Computed values

| crystal | space group | method | remark | result |
|---|---|---|---|---|
| orthorhombic CaVSi4O11 | Pna21, No. 33 | r2SCAN+U (on a learned potential's structures, which DFT didn't relax again where its forces were small, with any size correction from that potential's own relaxations) | here with no correction for the supercell's size | Em (H_i, lowest-barrier path) 1.254 eV |
| monoclinic Sc6Sb5Te | C2/m, No. 12 | r2SCAN+rVV10 | - | γ (most stable face and termination) 0.70 J/m²; Φ (lowest-energy face, lowest-energy termination) 4.00 eV |